DFT results

Li3LaAs2 (space group P-3m1); DFT (r2SCAN); lowest zone-centre optic mode frequency (negative when imaginary) 106.6 cm-1
Mg2ScIn (space group P4/mmm); DFT (r2SCAN) (remark: without LO-TO splitting); highest phonon wavenumber at q = 0 (without LO–TO splitting) 266 cm-1
LaNiO2 (space group P4/mmm); r2SCAN+rVV10; calculated band gap 0.0 eV
Cu2SiSe2Te (space group Imm2); r2SCAN-L (remark: doubtful: it includes the strain energy of another functional's geometry); formation energy per atom -0.2 eV/atom
La4Mg3Ga (space group R-3m), at 1 gigapascals; hybrid DFT (HSE06); volume 29 Å^3/atom
Ba4Au2AsP (space group P2/m); PET-MAD-S 1.6 (machine-learned potential); incompressibility 33 GPa
SiP (space group R-3m), +2% biaxial strain in the (0001) plane; PBEsol on HSE06 bands with spin–orbit coupling (remark: doubtful); electron mobility (directional average, 300 K) 226.0 cm²/(V s); μn (∥ strain plane, avg., 300 K) 310.7 cm²/(V s); electron drift mobility at 300 K, perpendicular to the strain plane 56.58 cm²/(V s); hole mobility μh at 300 K (averaged over directions) 492.8 cm²/(V s); average hole mobility in the strained plane at 300 K 270.4 cm²/(V s); hole mobility μh normal to the plane of strain at 300 K 937.6 cm²/(V s)
SnGe6Si (space group I-4), +1% equibiaxial strain in (001); DFT (r2SCAN) (remark: without LO-TO splitting); highest phonon wavenumber at q = 0 (without LO–TO splitting) 366 cm-1
NbMn4Pb (space group F-43m); HSE12s; volume 20 Å^3/atom
Ba2Mg2As2O (space group I4/mmm); DFT (r2SCAN); harmonic mean of the directional hole effective masses 0.520 m0
CaZnIn5 (space group P4/mmm); hybrid DFT (HSE06) (remark: doubtful: it includes the strain energy of another functional's geometry); formation energy per atom -0.2 eV/atom
WSiC2 (space group P63mc); hybrid DFT (HSE06) (remark: doubtful: it includes the strain energy of another functional's geometry); formation energy per atom 0.4 eV/atom